Calculated properties

When Cu diffusion along the Σ3 (112)[1-10] symmetric tilt grain boundary in fcc Al is calculated with r2SCAN (remark: this method missed its lab check), the E_m(Cu_Al–V_Al) along [11-1] is 1.04 eV, the E_m of the Cu interstitial/interstitialcy along [1-10] is 0.76 eV and the E_m of the Cu interstitial/interstitialcy along [11-1] is 1.46 eV.
We ran r²SCAN ΔSCF on r²SCAN+rVV10 geometries on an O atom (bonded to C, and to Si of the surface; accepting an H bond from O) of intact adsorbed acetylacetone (enol) on clean (010)-oriented NiSi surface (Pnma convention, b shorter than a and c) (areal coverage of 0.89 per square nanometer) (remark: not checked against measurements; the thin slab distorts; the surface is metastable, as it has a lower form) and found that its core-level O 1s binding-energy shift (relative to O bonded to C in gaseous Hacac, after adding the adsorbate-free surface's work function) is -0.10 eV, its initial-state part of the O 1s shift (relative to O bonded to C in gaseous Hacac, after adding the adsorbate-free surface's work function) is 2.32 eV and its final-state (screening) part of the O 1s shift (relative to O bonded to C in gaseous Hacac, after adding the adsorbate-free surface's work function) is -2.42 eV.
When Cl_O in amorphous In-Ga-Zn-O (In:Ga:Zn = 10:1:1) (E_F = E_CBM, μ referenced to ½Cl₂ and ½O₂) is calculated with DD-PBE0 (remark: a learned potential made the glass; not checked against measurements; some sites trap no further electrons), the std. dev. of formation energy over sites, q = +1 is 0.65 eV.
We ran rev-vdW-DF2//r²SCAN+rVV10 on initially bare NiAl(110), after adsorbing 17.3 N per nm² (0.92 nm² cell) (remark: a rebuilt layer, which a real surface needn't reach; r2SCAN+rVV10 missed its lab check on level shifts) and found that its work function Φ is 4.96 eV and its change in work function from the unmodified surface is 0.08 eV.
When CH₃CH(CH₃)OH/C54-TiSi₂(111) (Si-terminated) is calculated with rev-vdW-DF2 (remark: this method missed its lab check on binding energies), the harmonic ΔG_ads at 200 °C, 10 Pa is 0.64 eV, the harmonic ΔG_ads at 300 °C, 10 Pa is 0.88 eV and the harmonic ΔG_ads at 400 °C, 10 Pa is 1.12 eV.
When the gas-phase reaction Nb(NtBu)Br3 → Nb(NtBu)Br2 + Br is calculated with ωB97M-V//PBE0-D3(BJ) (remark: not checked against measurements), the bond dissociation enthalpy, ΔH_298 is 362.8 kJ/mol, the reaction Gibbs energy, Δ_rG, at T = 298 K and p = 1 bar is 314 kJ/mol, the reaction Gibbs energy, Δ_rG, at T = 500 K and p = 1 bar is 279 kJ/mol and the reaction Gibbs energy, Δ_rG, at T = 700 K and p = 1 bar is 245 kJ/mol.
We ran RPBE//rev-vdW-DF2 on the dissociation of adsorbed SiClF₂ into adsorbed SiF₂ and Cl on the Co/Si-terminated CoSi₂(110) surface (remark: the saddle has no imaginary mode on a rigid slab) and found that its transition-state energy relative to the adsorbed reactant is 0.23 eV.
When the surface reaction Ta(CH₃O)₂_ads → Ta(CH₃O)_ads + CH₃O_ads on TaSi₂(10-12), Si termination is calculated with harmonic transition-state theory on RPBE//rev-vdW-DF2, the log10(k_f/s⁻¹) at 200 °C is 12.6, the log10(k_f/s⁻¹) at 300 °C is 12.7, the log10(k_f/s⁻¹) at 400 °C is 12.7 and the log₁₀(k_−1/s⁻¹), reverse step, per site with θ = 1 for each reacting adsorbate, T = 300 °C is 11.2.
When a surface O atom (bonded to 2 Hf, and to Hf of the adsorbate; 0.6 Å below the adsorbate-free surface's top heavy atom) beside the adsorbed product of the step (O)2HfCl2* + H2O → (O)2HfCl(OH)* + HCl (earlier: HfCl4 binds at O-H and loses Cl as HCl, then the grafted group loses Cl as HCl to another O-H) on hydroxyl-covered monoclinic HfO₂(-111) with OH densities of 2.3 nm⁻² (terminal) and 2.3 nm⁻² (bridging) (areal coverage of 0.76 per square nanometer) is calculated with PBEsol ΔSCF on r²SCAN+rVV10 geometries (remark: its lab check passed, but had no case like this; the product may have lower forms), the O 1s core-electron binding energy (CEBE) from the adsorbate-free substrate's vacuum level on a scale anchored to one measured line is 535.79 eV and the ΔBE(O 1s) vs. the substrate peak is 0.44 eV.
We ran scalar-relativistic r²SCAN on an isolated Zn⁰–Hg⁰ atom pair (lowest state found, V(r)/(Z_1Z_2e²/4πε_0r)) (remark: not checked against measurements) and found that its φ(r = 0.35 Å) is 0.0847, its φ(r = 0.4 Å) is 0.0662, its φ(r = 0.45 Å) is 0.0526, its φ(r = 0.5 Å) is 0.0420, its φ(r = 0.6 Å) is 0.0265 and its φ(r = 0.7 Å) is 0.0172.
When a W-on-Ga substitution (WGa) in monoclinic Ga₂O₃ (6-coordinate Ga site, mean Ga–O bond length 2.00 Å, spin-only moments 2 μB (charge +1) and 3 μB (charge 0)) is calculated with HISS (remark: this method missed its lab check), the (+1/0) donor level above the valence band is 4.60 eV and the (+1/0) donor level below the conduction band is 0.79 eV.
We ran PBEsol on a periodic (100) heterostructure of rutile-structured TiO₂ and SnO₂ (2 and 2 cation planes in turn, stress-free, space group Pc, the ideal rutile cell's axes, single domain at 0 K and fixed strain) (remark: the same calculation in r2SCAN+rVV10 missed its lab check; the cell is polar, so this may be a frozen ferroelectric's response; undoped rutile TiO2 comes out much too soft) and found that its mean static relative permittivity is 30.0, its total (electronic + ionic) out-of-plane dielectric constant is 21.8, its static ε_r (E ∥ a) is 21.8, its static permittivity ε_b is 32.2 and its static relative permittivity along the c axis is 36.1.
We ran PBEsol on HSE06 geometries on a N–Cu defect pair (NO–CuZn) in wurtzite ZnO (charge +2, spin 1, about Cs symmetry, nucleus: Cu with 2 O at 1.85 Å and 1 N at 1.87 Å, part of the defect, 1.87 Å from the atom with the most spin) (remark: not checked against measurements) and found that its e²Qq/h for ⁶³Cu is -23.2 MHz.
When the formation of MoH(SiH₃O)F₄ from MoOF₄ and SiH₄ via gas-phase addition is calculated with ωB97X-D3(BJ), the Mo Hirshfeld charge (first reactant) is 1.13 e, the bond distance d(Si–H) (reactant 2, reacting bond) is 1.48 Å, the Mayer bond order (MBO) of the reactive Si–H bond in the second reactant is 0.96 and the q(Si) (Hirshfeld, second reactant) is 0.29 e.
When an O atom (bonded to 1 In, 1 Ga and 2 Zn; 2.95 Å from the defect) at interstitial H (charge -1; as a hydroxyl; nearest metals Zn at 2.3 Å, Zn at 2.4 Å, Zn at 2.5 Å, In at 2.5 Å and Zn at 2.7 Å) in amorphous In-Ga-Zn oxide (In:Ga:Zn = 2:1:3) is calculated with r2SCAN (remark: not checked against measurements; a learned potential made the glass; it may ionize in a larger cell; metals trap two of the electrons, and in HSE06 such forms are almost never as stable as charge +1; includes a lasting rearrangement of the glass; without the cell's charged background, about 0.2 eV higher per unit of positive charge; with the core hole its sign may differ), the initial-state O 1s core-level shift (CLS) from the mean O binding energy in the defect-free film is -0.12 eV and the O 1s binding energy shift in the initial-state approximation, relative to the same atom without the defect is -0.05 eV.
We ran LAK + Landauer transport on the junction formed by inserting 7 atomic layers of (110)-oriented bcc tungsten between two (110) faces of bcc molybdenum (lowest layer listed first, strain within 0.4%, close-packed rows parallel) (remark: the same calculation in r2SCAN missed its lab check on sharp joins of pure metals; an idealized interface) and found that its area-specific resistance is 0.666 fΩ m², its average electron reflection coefficient is 42.3 % and its area-normalised Landauer conductance, G/A is 0.6348 ×10¹⁵ S/m².
When a Mo atom (in Cl2Mo; bonded to 2 Cl, and to 4 W of the surface) of reacted MoOCl4 (split into Cl2Mo (on W), O (on W) and 2 × Cl (on W)) on bare W(110) (coverage 0.88 per nm²) is calculated with r²SCAN on r²SCAN+rVV10 geometries (remark: other products may be lower), the ground-state QTAIM charge of Mo is 0.51 e, the q_Bader(Mo) with the core hole (hole charge included) is 0.16 e and the increase in the adsorbate's Bader electron population with the core hole (an overestimate of the charge transfer) is 1.29.
We ran LAK on r²SCAN geometries on an In atom (bonded to 6 O; 3.41 Å from the defect) at an O vacancy holding one H (charge -1; as H on metal; the missing O was bonded to 2 In and 1 Ga; nearest metals In at 2.0 Å, In at 2.0 Å, In at 3.4 Å, In at 3.4 Å and In at 3.5 Å) in amorphous In-Ga oxide (In:Ga = 3:1) (remark: such values missed their lab check, which had only other elements; a learned potential made the glass; metals trap two of the electrons, and in HSE06 such forms are almost never as stable as charge +1) and found that its ¹¹⁵In NQCC (C_Q) is 314 MHz.
When HfO₂:Cd (9.38 cat%) in the monoclinic P21/c phase with compensating V_O on 4.69% of sites (stress-free, Hf₂₉Cd₃O₆₁ SQS supercell, one configuration) is calculated with r2SCAN (remark: not checked against measurements), the calculated band gap E_g (counting any defect levels) is 3.64 eV.
We ran r²SCAN+rVV10//rev-vdW-DF2 on the surface reaction HfNI(ads) → HfN(ads) + I(ads) on HfN(100) with mixed Hf/N termination (remark: this method puts whole depositions too far uphill; the program warned about an electronic state) and found that its ΔE_rxn (species adsorbed separately) is 0.35 eV.
When the gas-phase dissociative electron attachment e⁻ + ZrCl3(NEtMe) → ZrCl2(NEtMe) + Cl⁻ is calculated with ωB97M-V//ωB97X-D3(BJ) (remark: not checked against measurements), the 0 K thermochemical limit for the reaction is 1.44 eV.
We ran LDA on r²SCAN+rVV10 geometries on a ferroelectric Pca2_1 Hf₀.₅Zr₀.₅O₂(001) film sandwiched between W(110) electrodes under short-circuit conditions (6-cation-layer monodomain ordered-alloy film, abrupt interfaces, body-centered cubic tungsten strained to match, cubic fluorite as the polarization reference) (remark: the same calculation in HSE06 missed its lab check; the film is so thin that its interfaces distort its middle) and found that its E_C − E_F at the interface that the polarisation points away from is 1.28 eV, its E_C − E_F at the interface that the polarisation points towards is 1.50 eV, its hole Schottky barrier height with polarization pointing away from the interface is 2.75 eV and its hole Schottky barrier height with polarization pointing toward the interface is 2.53 eV.
We ran B2GP-PLYP-D3(BJ)//ωB97X-D3(BJ) on gaseous Si(vinyl)Cl3 (name: trichloro(vinyl)silane) (remark: not checked against measurements) and found that its first vertical ionization energy is 10.83 eV, its adiabatic ionization energy is 10.17 eV, its electron affinity (adiabatic) is 0.30 eV and its anion VDE is 2.46 eV.
When a loss peak (mostly the Ge-H stretch of GeH bonded to Ge and two Si) in the infrared difference spectrum (after less before, reacting groups only, field normal to the surface, 20 cm-1 line width) of the step Cl* + H* → HCl(g) (at the two atoms of one dimer (Ge-Cl and Ge-H)) on otherwise uncovered (001) face of silicon in its 2×1 reconstruction (slab model with a cell area of 2.4 nm²) is calculated with r²SCAN+rVV10 (remark: the product may have lower forms), the harmonic frequency is 2097 cm^-1.
When the fcc Ir(001)/C (6.8 atoms/nm²)/fcc Ir(001) interface (stack given from the bottom upwards, close-packed rows aligned) is calculated with PBEsol (remark: the same calculation in r2SCAN missed its lab check; an idealized interface), the work of separation along the weakest cleavage plane is 4.79 J/m².
When a surface O atom (bonded to Si, and to C of the adsorbate; 0.9 Å below the adsorbate-free surface's top heavy atom) beside reacted acetone (inserted into a surface Si-O bond) on amorphous SiO2 with 4.1 F per nm² (coverage 0.69 per nm²) is calculated with PBEsol ΔSCF on r²SCAN+rVV10 geometries (remark: its lab check passed, but had no case like this; one small patch, and a learned potential made the glass; the surface is metastable, as it has a lower form; other products may be lower), the O 1s core-electron binding energy (CEBE) from the adsorbate-free substrate's vacuum level on a scale anchored to one measured line is 538.39 eV and the ΔBE(O 1s) vs. the substrate peak is -0.39 eV.
We ran ωB97M-V//ωB97X-D3(BJ) on bond scission in a free Ir(NH₃) molecule yielding Ir and NH₃ (remark: not checked against measurements) and found that its ΔE_diss(0 K) is 0.99 eV.
When the band of the symmetric Ru-F stretch of F bonded to three Ru (one mode per cell) at the reacting site before the step F* + H* → HF (earlier: HF dissociates at a bond to H) on clean Ru(0001) surface (slab model with a cell area of 1.0 nm²) is calculated with PBEsol, the ⟨d⟩ of the stretching bonds is 2.238 Å.
When one Nb atom on free-standing monolayer 1T-PtS2 with one S vacancy in the upper face is calculated with RPBE on r²SCAN+rVV10 geometries (remark: the same calculation in r2SCAN+rVV10 missed its lab check; a lower state that displaces an atom of the sheet isn't counted), the maximum binding energy over all sites, relative to the free atom (positive = bound) is 6.02 eV.
We ran r2SCAN on an O atom (bonded to 2 Ga and 2 Zn at 1.89 to 2.04 Å) in amorphous In-Ga-Zn oxide (In:Ga:Zn = 1:3:2) (defect-free, quenched sample 7) (remark: such values missed their lab check; a learned potential made the glass) and found that its ¹⁷O C_Q is 2.43 MHz and its η (EFG) is 0.34.
We ran RPBE//rev-vdW-DF2 on the reaction cyclo[C(CH3)CH2CH2CHCH]* → MeCpH* + H* on Al/Sc-terminated Al3Sc(111) (MeCpH: 1-methylcyclopentadiene) (remark: not checked against measurements) and found that its ΔE_rxn (species adsorbed separately) is 0.13 eV.
We ran r²SCAN ΔSCF on r²SCAN+rVV10 geometries on a C atom (in C5H5; bonded to H and 2 C, and to Rh of the surface; one of 5 alike) of reacted MgCp2 (split into C5H5Mg (on Rh) and C5H5 (on Rh)) on clean Rh(111) surface (areal coverage of 1.01 per square nanometer) (remark: not checked against measurements; other products may be lower) and found that its core-level C 1s binding-energy shift (relative to C bonded to H, 2 C and Mg in gaseous MgCp2, after adding the adsorbate-free surface's work function) is -0.75 eV, its initial-state part of the C 1s shift (relative to C bonded to H, 2 C and Mg in gaseous MgCp2, after adding the adsorbate-free surface's work function) is 1.99 eV and its final-state (screening) part of the C 1s shift (relative to C bonded to H, 2 C and Mg in gaseous MgCp2, after adding the adsorbate-free surface's work function) is -2.74 eV.